Calculations on an N atom (bonded to 4 Ga at 1.94 to 1.99 Å; 3.1 Å from the defect's centre; 6.0 Å into the GaN from the interface at the N face (000-1) of GaN) at an N vacancy (charge 0; spin moment 1 μB; 6.0 Å into the GaN from the interface at the N face (000-1) of GaN) in a stack of Si3N4 on the polar faces of GaN with PBEsol ΔSCF on HSE06 geometries (remark: atoms' shifts narrowly missed their lab check; one small model of the interface) yield an initial-state contribution to the N 1s core-level shift relative to the mean line position inside defect-free GaN of 0.10 eV and a final-state contribution to the N 1s binding-energy shift relative to the mean line inside defect-free GaN of -0.11 eV.